According to PBEsol, HfZr2S6 [P-3m1] has a computed HOMO-LUMO gap of 0.000 eV.
At the LDA level, Co2Ni2Cu [R-3m] shows a mean density of states in a window of roughly ±0.2 eV centred on EF of 1.116 states/eV per atom, a DOS spin polarization near EF of -68.06 % and a maximum atom-resolved spin moment of 1.476 μB.
At the PBE level, the (100) surface plane of ordered Sn0.25Si0.25Ge0.5 [Pmn2_1] (4.1 Å slab, dangling bonds saturated with H) (remark: doubtful: it includes the strain energy of another functional's geometry) shows a surface energy γ relative to the bulk crystal and gas-phase H2 of 0.285 J/m².
According to PET-MAD-S 1.6 (machine-learned potential), the (11-20) surface of In5P3As2 [R3m] (8.6 Å film) has a specific surface energy of 0.64 J/m².
According to PBE, a neutral aluminum vacancy defect (6-fold site) in Cu2Al3 [P-3m1] (45-site supercell, μ_Al at the Al-rich limit) (remark: doubtful) has an energy of formation of 0.28 eV.
At the rev-vdW-DF2 level, a sheet of SnGeS2 [Pmc21] (2 layers) shows a cleavage energy of 0.57 J/m².
At the MACE-MPA-0 (machine-learned potential) level, the (11-20) surface plane of Si2CGe [R3m] (7.0 Å thick) shows a specific surface energy of 1.03 J/m².
At the WC level, the (11-20) surface plane of CrPtTe2 [P-3m1] (4.2 Å thick) shows a mean density of states in a window of roughly ±0.2 eV centred on EF of 0.494 states/eV per atom and a maximum atom-resolved spin moment of 3.227 μB.
According to PBE, the (010) surface plane of TiWAl4 [Amm2] (7.7 Å thick) has a workfunction of 4.34 eV.
At the r2SCAN level, gold-site cadmium in LiAuF6 (lithium hexafluoroaurate) [R-3] (1 in every 4 substituted) (remark: doubtful) shows a mean dopant-site bond length (CN = 6) of 2.059 Å and a per-atom volume change ΔV/V0 of 0.608 %.
At the PBEsol level, the (110) surface plane of PtNi3Al4 [P4/mmm] (8.2 Å thick) shows a mean density of states in a window of roughly ±0.2 eV centred on EF of 0.434 states/eV per atom.
At the PBEsol level, a neutral Al vacancy (site 4 of 4) in InAl4Sb5 [P1] (30-atom cell) (remark: doubtful) shows a net magnetic moment of the simulation cell (spin only) of 0.004 μB and a maximum atom-resolved spin moment of 0.000 μB.
According to rev-vdW-DF2, a sheet of GeSb2Te4 (GST124) [R3m] (1-layer) (remark: doubtful) has a CBM depth below vacuum of 4.38 eV.
According to PBE, the (11-20) surface plane of WC-type tantalum carbide [P-6m2] (10.6 Å thick) has a mean density of states in a window of roughly ±0.2 eV centred on EF of 0.594 states/eV per atom.
At the PBEsol level, a neutral magnesium vacancy defect (site 2 of 2) in ordered Mg0.5Cd0.25Zn0.25O [Pm] (+0.8% biaxial strain in the (001) plane of the ordered structure, 32-atom supercell) shows an avg. 1NN radial relaxation around the defect (+ outward, − inward) of 0.449 Å and a maximum host-atom displacement Δr_max of 0.826 Å.
According to r2SCAN, a neutral zinc-on-arsenic antisite defect (4-fold site) in RbZn4As3 [P4/mmm] (supercell of 32 atoms) has an avg. 1NN radial relaxation around the defect (+ outward, − inward) of 0.036 Å and a maximum host-atom displacement Δr_max of 0.151 Å.